Calculated properties

When a Ga vacancy in monoclinic gallium(III) oxide (charge -2, spin 1/2, on the Ga site with 4 O at a mean 1.84 Å, about Cs symmetry, nucleus: Ga with 6 O at 1.87 to 2.21 Å, part of the defect, 6.55 Å from the atom with the most spin) is calculated with r2SCAN on HSE06 geometries (remark: the state is in doubt; the isotropic part lacks core polarization; in a test radical the isotropic part was over 25% off the all-electron value), the ⁶⁹Ga isotropic hyperfine coupling is -1.27 MHz and the Ga-69 dipolar hyperfine constant A_dip (A∥ = A_iso + 2A_dip) is 0.09 MHz. When a H interstitial defect paired with P replacing N in wurtzite gallium(III) nitride (charge 0, spin 1/2, about Cs symmetry, nucleus: Ga with 3 N at 1.93 Å and 1 P at 2.22 Å, 2.51 Å from the atom with the most spin, mean of 2 alike) is calculated with PBEsol on HSE06 geometries (remark: this charge is never the stable one; the isotropic part lacks core polarization), the ⁶⁹Ga isotropic hyperfine coupling is 104 MHz and the Ga-69 dipolar hyperfine constant A_dip (A∥ = A_iso + 2A_dip) is 7.01 MHz. When Sn on In's site next to a vacancy of In in InGaZnO4 (P2/m) (Ga and Zn ordered in rows, charge -1, spin 1/2, on the In site with 6 O at a mean 2.19 Å and the In site with 6 O at a mean 2.19 Å, about C1 symmetry, nucleus: Ga with 5 O at 1.87 to 2.16 Å, 4.8 Å from the atom with the most spin) is calculated with HSE06 hybrid DFT (remark: the isotropic part lacks core polarization), the ⁶⁹Ga isotropic hyperfine coupling is -3.10 MHz and the Ga-69 dipolar hyperfine constant A_dip (A∥ = A_iso + 2A_dip) is 0.21 MHz. We ran PBEsol on HSE06 geometries on the As self-interstitial in zinc-blende gallium(III) arsenide (charge 0, spin 1/2, about Cs symmetry, nucleus: Ga with 4 As at 2.44 to 2.46 Å, 5.6 Å from the atom with the most spin, mean of 2 alike) (remark: the isotropic part lacks core polarization) and found that its ⁶⁹Ga isotropic hyperfine coupling is 35.2 MHz and its Ga-69 dipolar hyperfine constant A_dip (A∥ = A_iso + 2A_dip) is 4.01 MHz.